DFT results

Task: estimate the optB88-vdW//r2SCAN+rVV10 result for H2O adsorbed on a full inhibitor layer of bis(dimethylamino)dimethylsilane (bound by SiMe2(NMe2)2 → SiC6H17N2* + ½ H2; 1.9 per nm²) on pristine Ru(0001) (lateral cell area: 1.57 nm²) (remark: r2SCAN+rVV10 missed its lab check on layers' densities and losses; the reference surface relaxed to a lower form).
Answer: non-dissociative adsorption energy (negative if bound) -0.38 eV

Q: What does optB88-vdW//r2SCAN+rVV10 give for MoF6 adsorbed on a full inhibitor layer of butanal (bound by butanal → C4H7O* + ½ H2; 5.6 per nm²), less one molecule per cell, on bare TiN(100) surface (lateral cell area: 1.78 nm²) (remark: not checked against measurements)?
A: The non-dissociative adsorption energy (negative if bound) is -3.26 eV.

Q: What does r2SCAN+rVV10 give for triethylaluminium adsorbed on a full inhibitor layer of (dimethylamino)trimethylsilane (bound by SiMe3(NMe2) + H* → SiC3H9* + C2H7N; 2.8 per nm²), less one molecule per cell, on amorphous SiO2 with 4.1 OH per nm² (1.45 nm² cell) (remark: not checked against measurements; one patch of a glass that a learned potential made; the slab has a lower form)?
A: The non-dissociative adsorption energy (negative if bound) is -1.08 eV.

Task: estimate the rev-vdW-DF2//r2SCAN+rVV10 result for tetrakis(dimethylamido)hafnium adsorbed on a full inhibitor layer of trimethylamine (bound by NMe3 → C3H8N* + ½ H2; 3.4 per nm²) on pristine W(110) (lateral cell area: 1.48 nm²) (remark: not checked against measurements).
Answer: non-dissociative adsorption energy (negative if bound) -0.61 eV

Task: estimate the rev-vdW-DF2//r2SCAN+rVV10 result for (cyclopentadienyl)tris(dimethylamido)hafnium adsorbed on a full inhibitor layer of trichloro(propyl)silane (bound by Si(nPr)Cl3 + H* → SiC3H7Cl2* + HCl; 2.6 per nm²) on a-Si3N4 with 4.3 NH2/nm² and 4.3 NH/nm² (lateral cell area: 1.16 nm²) (remark: not checked against measurements; one patch of a glass that a learned potential made; the slab has a lower form).
Answer: non-dissociative adsorption energy (negative if bound) -0.69 eV

Task: estimate the rev-vdW-DF2//r2SCAN+rVV10 result for trimethylaluminium adsorbed on a full inhibitor layer of bis(dimethylamino)dimethylsilane (bound by SiMe2(NMe2)2 + H* → SiC4H12N* + C2H7N; 1.8 per nm²), less one molecule per cell, on amorphous Al2O3 with 7.2 OH per nm² (1.11 nm² cell) (remark: not checked against measurements; includes a rearrangement of the surface; one patch of a glass that a learned potential made; the slab has a lower form).
Answer: non-dissociative adsorption energy (negative if bound) -1.57 eV

Q: What does optB88-vdW//r2SCAN+rVV10 give for dicarbonyl(cyclopentadienyl)(ethyl)ruthenium adsorbed on a-HfO2 slab with 6.7 surface OH per nm² (lateral cell area: 1.19 nm²) (remark: not checked against measurements; one patch of a glass that a learned potential made)?
A: The non-dissociative adsorption energy (negative if bound) is -1.15 eV.